When bis(cyclopentadienyl)cobalt adsorbed on a full inhibitor layer of acetic acid (bound by AcOH + OH* → C2H3O2* + H2O; 0.7 per nm²) on model SiOCH: methylated a-SiO2, 2.8 Si-CH3 nm⁻², 1.4 OH nm⁻² (1.45 nm² cell) is calculated with r2SCAN+rVV10 (remark: not checked against measurements; one patch of a glass that a learned potential made; the slab may have a lower form), the non-dissociative adsorption energy (negative if bound) is -0.59 eV.